## monoclinic Ho3Pt2(20-3) [C2/m]
r2SCAN results
work function: 3.01 eV

## CsInB2N2 [P-6m2], no spin
r2SCAN+rVV10 results
volume: 22.6 Å³ per atom

## rhombohedral Zn3W3O8 [R-3m]
HSE06 results
theoretical band gap: 1.52 eV

## Ta3In3C2 [P-3m1]
r2SCAN results
net moment: 0.00 μB per atom

## Hf2Ti5Al13 [P4/mmm], (100) surface
r2SCAN results
surface energy: 1.75 J/m²

## FeNiP [P-62m]
r2SCAN results
bulk modulus: 170 GPa

## tetragonal Mg4Sn11Te16(210) [P4/mmm]
r2SCAN+rVV10 results
surface energy: 0.40 J/m²

## orthorhombic BaPbS2 [Amm2]
a search for surface states (r2SCAN+rVV10) results
theoretical semilocal surface band gap: 2.29 eV

## orthorhombic dicobalt nitride [Pnnm]
r2SCAN results
shear modulus: 98 GPa
Young's modulus: 254 GPa

## rhombohedral VCoRu3Al3 [R-3m]
r2SCAN results
bulk modulus: 231 GPa

## cubic ScTiPd2 [Fm-3m]
r2SCAN results
shear modulus: 27 GPa
Young's modulus: 75 GPa

## monoclinic GeTa2O6 [C2/c]
r2SCAN results
energy of formation: -2.69 eV per atom

## orthorhombic LaPt2Au3 [Imm2]
LDA results
bulk modulus: 175 GPa

## tetragonal Bi2OS2 [P4/nmm]
r2SCAN+rVV10 results
density: 7.63 g/cm³
energy above competing phases: -5 meV/atom
cohesive energy: 3.61 eV/atom

## ZrSi2 [Cmcm], (021) surface
r2SCAN results
remark: on (021), next to Si and Zr
barrier to splitting gaseous H2 in r2SCAN: 0.26 eV
barrier to splitting adsorbed H2 in r2SCAN: 0.34 eV
transition-state energy for splitting H2 in r2SCAN: 0.26 eV
energy of H2's fragments side by side in r2SCAN: -0.07 eV

## monoclinic CsAlSe2(010) [C2/c]
r2SCAN results
ionization potential: 4.62 eV